First-principles data

Q: What does hybrid DFT (HSE06) give for polar orthorhombic (Pca21) HfO2 with In on 12.5% of the cation sites and Ta on 12.5% of the cation sites (stress-free, one quasi-random Hf24In4Ta4O64 cell, single domain, axis 1 the long one and 3 along the polarization as counted from fluorite) (remark: not checked against measurements)?
A: The stiffness tensor element c44 is 93 GPa, the stiffness tensor element c55 is 77 GPa and the stiffness tensor element c66 is 121 GPa.

Task: estimate the DFT (r2SCAN) result for polar orthorhombic Hf0.5Zr0.5O2 (space group 29) with cation-site Gd at 12.5% and compensating O vacancies on 3.12% of the O sublattice ((111) film, 0% biaxial strain, Hf14Zr14Gd4O62 SQS cell, single domain, axis 1 = long axis, axis 3 ∥ P (fluorite reference)) (remark: not checked against measurements).
Answer: stiffness tensor element c44 73 GPa, stiffness tensor element c55 57 GPa and stiffness tensor element c66 96 GPa

Q: What does DFT (r2SCAN) give for the polar Pca2₁ phase of ZrO2 with 6.25 cat.% Ti ((001) film, -1% biaxial strain, Zr30Ti2O64 SQS cell, single domain, axis 1 = long axis, axis 3 ∥ P (fluorite reference)) (remark: not checked against measurements)?
A: The stiffness tensor element c44 is 85 GPa, the stiffness tensor element c55 is 80 GPa and the stiffness tensor element c66 is 126 GPa.

Task: estimate the DFT (r2SCAN) result for the polar o-phase of ZrO2 (Pca2_1) with Sn substituting 3.12% of the cations and 1.56% of the O sites left vacant without charge compensation (fully relaxed, one Zr31SnO63 special quasirandom structure (SQS), single-domain, x_1 along the long axis and x_3 along P, with P referenced to fluorite) (remark: not checked against measurements).
Answer: stiffness tensor element c44 81 GPa, stiffness tensor element c55 77 GPa and stiffness tensor element c66 110 GPa

Task: estimate the DFT-LDA result for polar orthorhombic Hf0.5Zr0.5O2 (space group 29) with cation-site Gd at 6.25% and compensating O vacancies on 1.56% of the O sublattice ((001) film, +1% biaxial strain, Hf15Zr15Gd2O63 SQS cell, single domain, axis 1 = long axis, axis 3 ∥ P (fluorite reference)) (remark: not checked against measurements).
Answer: stiffness tensor element c44 84 GPa, stiffness tensor element c55 79 GPa and stiffness tensor element c66 112 GPa

Task: estimate the DFT (r2SCAN) result for the polar Pca2₁ phase of ZrO2 with 6.25 cat.% Ce ((111) film, 0% biaxial strain, Zr30Ce2O64 SQS cell, single domain, axis 1 = long axis, axis 3 ∥ P (fluorite reference)) (remark: not checked against measurements).
Answer: stiffness tensor element c44 83 GPa, stiffness tensor element c55 78 GPa and stiffness tensor element c66 113 GPa

Task: estimate the hybrid DFT (HSE06) result for polar orthorhombic HfO2 (space group 29) with cation-site Tm at 12.5% and compensating O vacancies on 3.12% of the O sublattice (fully relaxed, one Hf28Tm4O62 special quasirandom structure (SQS), single-domain, x_1 along the long axis and x_3 along P, with P referenced to fluorite) (remark: not checked against measurements).
Answer: stiffness tensor element c44 80 GPa, stiffness tensor element c55 60 GPa and stiffness tensor element c66 104 GPa

Task: estimate the r²SCAN+rVV10 result for polar orthorhombic ZrO2 (space group 29) with cation-site Ca at 3.12% and compensating O vacancies on 1.56% of the O sublattice ((111) film, 0% biaxial strain, Zr31CaO63 SQS cell, single domain, axis 1 = long axis, axis 3 ∥ P (fluorite reference)) (remark: not checked against measurements).
Answer: stiffness tensor element c44 83 GPa, stiffness tensor element c55 81 GPa and stiffness tensor element c66 114 GPa

Q: What does r²SCAN+rVV10 give for polar orthorhombic ZrO2 (space group 29) with cation-site Sc at 6.25% and compensating O vacancies on 1.56% of the O sublattice ((001) film, 0% biaxial strain, Zr30Sc2O63 SQS cell, single domain, axis 1 = long axis, axis 3 ∥ P (fluorite reference)) (remark: not checked against measurements)?
A: The stiffness tensor element c44 is 81 GPa, the stiffness tensor element c55 is 82 GPa and the stiffness tensor element c66 is 115 GPa.

Q: What does hybrid DFT (HSE06) give for polar orthorhombic Hf0.5Zr0.5O2 (space group 29) with cation-site Ni at 6.25% and compensating O vacancies on 3.12% of the O sublattice (fully relaxed, one Hf15Zr15Ni2O62 special quasirandom structure (SQS), single-domain, x_1 along the long axis and x_3 along P, with P referenced to fluorite) (remark: not checked against measurements)?
A: The stiffness tensor element c44 is 79 GPa, the stiffness tensor element c55 is 73 GPa and the stiffness tensor element c66 is 102 GPa.

Task: estimate the DFT-LDA result for the polar Pca2₁ phase of Hf0.5Zr0.5O2 with 6.25 cat.% Sn ((001) film, 0% biaxial strain, Hf15Zr15Sn2O64 SQS cell, single domain, axis 1 = long axis, axis 3 ∥ P (fluorite reference)) (remark: not checked against measurements).
Answer: stiffness tensor element c44 91 GPa, stiffness tensor element c55 92 GPa and stiffness tensor element c66 134 GPa

Task: estimate the DFT (PBEsol) result for polar orthorhombic ZrO2 (space group 29) with cation-site Mg at 3.12% and compensating O vacancies on 1.56% of the O sublattice ((001) film, +2% biaxial strain, Zr31MgO63 SQS cell, single domain, axis 1 = long axis, axis 3 ∥ P (fluorite reference)) (remark: not checked against measurements).
Answer: stiffness tensor element c44 71 GPa, stiffness tensor element c55 58 GPa and stiffness tensor element c66 89 GPa

Q: What does DFT (PBEsol) give for polar orthorhombic (Pca21) ZrO2 with In on 12.5% of the cation sites and compensating vacancies on 3.12% of the O sites (stress-free, one quasi-random Zr28In4O62 cell, single domain, axis 1 the long one and 3 along the polarization as counted from fluorite) (remark: not checked against measurements)?
A: The stiffness tensor element c44 is 69 GPa, the stiffness tensor element c55 is 60 GPa and the stiffness tensor element c66 is 94 GPa.

Task: estimate the DFT-LDA result for polar orthorhombic (Pca21) Hf0.5Zr0.5O2 with Lu on 6.25% of the cation sites and compensating vacancies on 1.56% of the O sites ((111) film at +2% biaxial strain, one quasi-random Hf15Zr15Lu2O63 cell, single domain, axis 1 the long one and 3 along the polarization as counted from fluorite) (remark: not checked against measurements).
Answer: stiffness tensor element c44 77 GPa, stiffness tensor element c55 67 GPa and stiffness tensor element c66 105 GPa

Q: What does DFT (PBEsol) give for polar orthorhombic (Pca21) HfO2 with Mg on 6.25% of the cation sites and compensating vacancies on 3.12% of the O sites ((111) film at +2% biaxial strain, one quasi-random Hf30Mg2O62 cell, single domain, axis 1 the long one and 3 along the polarization as counted from fluorite) (remark: not checked against measurements)?
A: The stiffness tensor element c44 is 66 GPa, the stiffness tensor element c55 is 60 GPa and the stiffness tensor element c66 is 87 GPa.

Task: estimate the hybrid DFT (HSE06) result for the polar Pca2₁ phase of ZrO2 with 6.25 cat.% Ce (fully relaxed, one Zr30Ce2O64 special quasirandom structure (SQS), single-domain, x_1 along the long axis and x_3 along P, with P referenced to fluorite) (remark: not checked against measurements).
Answer: stiffness tensor element c44 87 GPa, stiffness tensor element c55 77 GPa and stiffness tensor element c66 115 GPa

Q: What does DFT (PBEsol) give for polar orthorhombic (Pca21) ZrO2 with Sr on 9.38% of the cation sites and compensating vacancies on 4.69% of the O sites (stress-free, one quasi-random Zr29Sr3O61 cell, single domain, axis 1 the long one and 3 along the polarization as counted from fluorite) (remark: not checked against measurements)?
A: The stiffness tensor element c44 is 62 GPa, the stiffness tensor element c55 is 52 GPa and the stiffness tensor element c66 is 73 GPa.

Q: What does DFT-LDA give for the polar Pca2₁ phase of Hf0.5Zr0.5O2 with 6.25 cat.% Ti ((111) film, +2% biaxial strain, Hf15Zr15Ti2O64 SQS cell, single domain, axis 1 = long axis, axis 3 ∥ P (fluorite reference)) (remark: not checked against measurements)?
A: The stiffness tensor element c44 is 81 GPa, the stiffness tensor element c55 is 64 GPa and the stiffness tensor element c66 is 115 GPa.

Task: estimate the DFT-LDA result for polar o-ZrO2 co-doped with cation-site Al (3.12%) and anion-site F (1.56%) (fully relaxed, one Zr31AlO63F special quasirandom structure (SQS), single-domain, x_1 along the long axis and x_3 along P, with P referenced to fluorite) (remark: not checked against measurements).
Answer: stiffness tensor element c44 84 GPa, stiffness tensor element c55 87 GPa and stiffness tensor element c66 123 GPa

Task: estimate the r²SCAN+rVV10 result for polar orthorhombic (Pca21) ZrO2 with S on 3.12% of the anion sites (mechanically free, Zr32O62S2 cell, monodomain, long axis as 1, polarization as 3, sign of P taken from the fluorite reference) (remark: not checked against measurements).
Answer: stiffness tensor element c44 73 GPa, stiffness tensor element c55 90 GPa and stiffness tensor element c66 123 GPa

Q: What does r²SCAN+rVV10 give for Y,Ta-codoped polar orthorhombic ZrO2 (Pca2₁) with 6.25% Y and 6.25% Ta on the cation sites ((001) film, -2% biaxial strain, Zr28Y2Ta2O64 SQS cell, single domain, axis 1 = long axis, axis 3 ∥ P (fluorite reference)) (remark: not checked against measurements)?
A: The stiffness tensor element c44 is 89 GPa, the stiffness tensor element c55 is 99 GPa and the stiffness tensor element c66 is 143 GPa.

Q: What does DFT (r2SCAN) give for polar orthorhombic Hf0.5Zr0.5O2 (space group 29) with cation-site Ga at 6.25% and compensating O vacancies on 1.56% of the O sublattice ((001) film, +1% biaxial strain, Hf15Zr15Ga2O63 SQS cell, single domain, axis 1 = long axis, axis 3 ∥ P (fluorite reference)) (remark: not checked against measurements)?
A: The stiffness tensor element c44 is 74 GPa, the stiffness tensor element c55 is 52 GPa and the stiffness tensor element c66 is 89 GPa.

Q: What does DFT (PBEsol) give for polar orthorhombic ZrO2 (space group 29) with cation-site Be at 3.12% and compensating O vacancies on 1.56% of the O sublattice ((001) film, 0% biaxial strain, Zr31BeO63 SQS cell, single domain, axis 1 = long axis, axis 3 ∥ P (fluorite reference)) (remark: not checked against measurements)?
A: The stiffness tensor element c44 is 75 GPa, the stiffness tensor element c55 is 67 GPa and the stiffness tensor element c66 is 105 GPa.

Task: estimate the DFT (PBEsol) result for polar orthorhombic Hf0.5Zr0.5O2 (space group 29) with cation-site Pb at 3.12% and compensating O vacancies on 1.56% of the O sublattice (fully relaxed, one Zr16Hf15PbO63 special quasirandom structure (SQS), single-domain, x_1 along the long axis and x_3 along P, with P referenced to fluorite) (remark: not checked against measurements).
Answer: stiffness tensor element c44 83 GPa, stiffness tensor element c55 82 GPa and stiffness tensor element c66 114 GPa

Q: What does DFT (r2SCAN) give for Gd,Ta-codoped polar orthorhombic ZrO2 (Pca2₁) with 3.12% Gd and 3.12% Ta on the cation sites (fully relaxed, one Zr30GdTaO64 special quasirandom structure (SQS), single-domain, x_1 along the long axis and x_3 along P, with P referenced to fluorite) (remark: not checked against measurements)?
A: The stiffness tensor element c44 is 85 GPa, the stiffness tensor element c55 is 81 GPa and the stiffness tensor element c66 is 119 GPa.

Q: What does hybrid DFT (HSE06) give for polar orthorhombic (Pca21) HfO2 with Lu on 12.5% of the cation sites and Nb on 12.5% of the cation sites (stress-free, one quasi-random Hf24Lu4Nb4O64 cell, single domain, axis 1 the long one and 3 along the polarization as counted from fluorite) (remark: not checked against measurements)?
A: The stiffness tensor element c44 is 91 GPa, the stiffness tensor element c55 is 79 GPa and the stiffness tensor element c66 is 123 GPa.

Q: What does r²SCAN+rVV10 give for oxygen-deficient ferroelectric o-phase Hf0.75Zr0.25O2 (Pca2_1), uncompensated, O-site vacancy fraction 6.25% (fully relaxed, one Hf24Zr8O60 special quasirandom structure (SQS), single-domain, x_1 along the long axis and x_3 along P, with P referenced to fluorite) (remark: not checked against measurements)?
A: The stiffness tensor element c44 is 91 GPa, the stiffness tensor element c55 is 93 GPa and the stiffness tensor element c66 is 132 GPa.

Task: estimate the r²SCAN+rVV10 result for polar orthorhombic Hf0.5Zr0.5O2 (space group 29) with cation-site Sc at 6.25% and compensating O vacancies on 1.56% of the O sublattice ((111) film, 0% biaxial strain, Hf15Zr15Sc2O63 SQS cell, single domain, axis 1 = long axis, axis 3 ∥ P (fluorite reference)) (remark: not checked against measurements).
Answer: stiffness tensor element c44 86 GPa, stiffness tensor element c55 86 GPa and stiffness tensor element c66 122 GPa

Task: estimate the DFT-LDA result for polar orthorhombic Hf0.75Zr0.25O2 (space group 29) with cation-site La at 12.5% and compensating O vacancies on 3.12% of the O sublattice (fully relaxed, one Hf21Zr7La4O62 special quasirandom structure (SQS), single-domain, x_1 along the long axis and x_3 along P, with P referenced to fluorite) (remark: not checked against measurements).
Answer: stiffness tensor element c44 75 GPa, stiffness tensor element c55 66 GPa and stiffness tensor element c66 84 GPa

Q: What does DFT (r2SCAN) give for Y:ZrO2 (polar Pca2_1, 12.5% cation substitution, dopants clustered on adjacent sites, compensating vacancies on 3.12% of O sites) (mechanically free, Zr28Y4O62 cell, monodomain, long axis as 1, polarization as 3, sign of P taken from the fluorite reference) (remark: not checked against measurements; the polar phase is strongly distorted)?
A: The stiffness tensor element c44 is 68 GPa, the stiffness tensor element c55 is 58 GPa and the stiffness tensor element c66 is 86 GPa.

Q: What does DFT (PBEsol) give for the polar Pca2₁ phase of HfO2 with 12.5 cat.% Sn (fully relaxed, one Hf28Sn4O64 special quasirandom structure (SQS), single-domain, x_1 along the long axis and x_3 along P, with P referenced to fluorite) (remark: not checked against measurements)?
A: The stiffness tensor element c44 is 89 GPa, the stiffness tensor element c55 is 81 GPa and the stiffness tensor element c66 is 126 GPa.

Q: What does r²SCAN+rVV10 give for the polar Pca2₁ phase of Hf0.5Zr0.5O2 with 6.25 cat.% Ce ((001) film, -2% biaxial strain, Hf15Zr15Ce2O64 SQS cell, single domain, axis 1 = long axis, axis 3 ∥ P (fluorite reference)) (remark: not checked against measurements)?
A: The stiffness tensor element c44 is 93 GPa, the stiffness tensor element c55 is 100 GPa and the stiffness tensor element c66 is 145 GPa.